We ran r2SCAN meta-GGA on V5Cr in Cmmm and found that its single-crystal elastic constant C11 is 188 GPa, its single-crystal elastic constant C12 is 143 GPa, its single-crystal elastic constant C13 is 158 GPa, its single-crystal elastic constant C22 is 283 GPa, its single-crystal elastic constant C23 is 107 GPa and its single-crystal elastic constant C33 is 202 GPa.